DFT results

Crystal, Space group, Case, measured, Method, Result
rhombohedral NaHTa2O6, "R3, no. 146", -, -, SevenNet-l3i5 (machine-learned potential), frequency of the lowest Γ-point optical mode (negative values denote imaginary frequencies) -1415 1/cm
trigonal Co5Ni3SiGe3, "P3m1, no. 156", -, -, PET-OMat-S (machine-learned potential), frequency of the lowest Γ-point optical mode (negative values denote imaginary frequencies) 66.84 1/cm
cubic calcium titanate (CaTiO3), "Pm-3m, no. 221", in the PbTiO3 lattice, "unstrained CaTiO3 (perovskite, Pnma): electronic permittivity 6.3, refractive index 2.34 (mean index), size of the birefringence 0.017 (at 589 nm)", GGA-PBEsol, frequency of the lowest Γ-point optical mode (negative values denote imaginary frequencies) -180.9 1/cm; mean electronic dielectric constant ε∞ 6.398; long-wavelength index of refraction (isotropic average) 2.530; optical anisotropy Δn (ne − no) 0.000
trigonal Mg3SeTe2, "P3m1, no. 156", +1% equibiaxial strain in (0001), -, GGA-PBEsol, frequency of the lowest Γ-point optical mode (negative values denote imaginary frequencies) 33.67 1/cm; mean electronic dielectric constant ε∞ 5.391; long-wavelength index of refraction (isotropic average) 2.322
rhombohedral CoHfO3, "R3c, no. 161", -, -, MACE-MPA-0 (machine-learned potential), frequency of the lowest Γ-point optical mode (negative values denote imaginary frequencies) 89.41 1/cm
A-lanthana, -, [11-20] axis strained uniaxially by +1%, -, GGA-PBEsol, frequency of the lowest Γ-point optical mode (negative values denote imaginary frequencies) 103.7 1/cm
monoclinic nickel diphosphide, "C2/c, no. 15", +1.6% equibiaxial strain in (100), -, GGA-PBEsol, frequency of the lowest Γ-point optical mode (negative values denote imaginary frequencies) 102.2 1/cm
CuRu3, R-3m, -, -, SevenNet-l3i5 (machine-learned potential), frequency of the lowest Γ-point optical mode (negative values denote imaginary frequencies) 80.49 1/cm
trigonal ordered GaTe0.5Se0.5, "P-3m1, no. 164", [1-100] axis strained uniaxially by +0.75%, -, PBE+D3(BJ), frequency of the lowest Γ-point optical mode (negative values denote imaginary frequencies) 19.42 1/cm
CuZnS2, C2/m, -, -, PW91, frequency of the lowest Γ-point optical mode (negative values denote imaginary frequencies) 65.54 1/cm
rock-salt barium sulfide, -, +1% equibiaxial strain in (001), "unstrained BaS (rock-salt, Fm-3m): electronic permittivity 4.5", GGA-PBEsol, frequency of the lowest Γ-point optical mode (negative values denote imaginary frequencies) 134.6 1/cm; mean electronic dielectric constant ε∞ 5.016
monoclinic Sr3Hf3Al16, "C2/m, no. 12", -, -, PET-OMAD-S (machine-learned potential), frequency of the lowest Γ-point optical mode (negative values denote imaginary frequencies) 47.50 1/cm
rhombohedral ordered Sc0.5Al0.5N, "R-3m, no. 166", -, -, rev-vdW-DF2, frequency of the lowest Γ-point optical mode (negative values denote imaginary frequencies) 211.2 1/cm
marcasite-type OsAs2, -, -, -, r²SCAN, frequency of the lowest Γ-point optical mode (negative values denote imaginary frequencies) 138.5 1/cm
tetragonal Li2MgSb, "P4/mmm, no. 123", in the Li2MgBi lattice, -, GGA-PBE, frequency of the lowest Γ-point optical mode (negative values denote imaginary frequencies) 121.7 1/cm
orthorhombic AgCo2Ni, "Pmm2, no. 25", -, -, PET-OMat-S (machine-learned potential), frequency of the lowest Γ-point optical mode (negative values denote imaginary frequencies) 97.12 1/cm
W2Ta, P-3m1, on the lattice of W2Mo, -, r²SCAN, frequency of the lowest Γ-point optical mode (negative values denote imaginary frequencies) 158.5 1/cm
tetragonal RuCoIrSi6, "I4mm, no. 107", -, -, PET-OMat-S (machine-learned potential), frequency of the lowest Γ-point optical mode (negative values denote imaginary frequencies) 97.13 1/cm
α-AlF3, R-3c, +1% biaxial strain in the (0001) plane, unstrained AlF3 (R-3c): refractive index 1.38 (average index), GGA-PBEsol, frequency of the lowest Γ-point optical mode (negative values denote imaginary frequencies) 69.16 1/cm; mean electronic dielectric constant ε∞ 1.958; long-wavelength index of refraction (isotropic average) 1.399; optical anisotropy Δn (ne − no) 0.000
L10-ordered iron platinum, -, +0.5% equibiaxial strain in (001), -, LDA, frequency of the lowest Γ-point optical mode (negative values denote imaginary frequencies) 169.4 1/cm
tetragonal potassium hydrogen difluoride (KHF2), "I4/mcm, no. 140", [100] axis strained uniaxially by +0.75%, "unstrained KHF2 (I4/mcm): refractive index 1.342 (single crystal, at 589 nm, along c)", LDA, frequency of the lowest Γ-point optical mode (negative values denote imaginary frequencies) 102.0 1/cm; mean electronic dielectric constant ε∞ 2.025; long-wavelength index of refraction (isotropic average) 1.423
monoclinic Ag2Ni3Sn2, "Cm, no. 8", -, -, MACE-MPA-0 (machine-learned potential), frequency of the lowest Γ-point optical mode (negative values denote imaginary frequencies) 55.43 1/cm
trigonal Hg2AsBr, "P3m1, no. 156", -, -, GGA-PBE, frequency of the lowest Γ-point optical mode (negative values denote imaginary frequencies) 10.10 1/cm
MoP, P-6m2, -2% biaxial strain in the (10-10) plane, -, PET-OMAD-S (machine-learned potential), frequency of the lowest Γ-point optical mode (negative values denote imaginary frequencies) 413.5 1/cm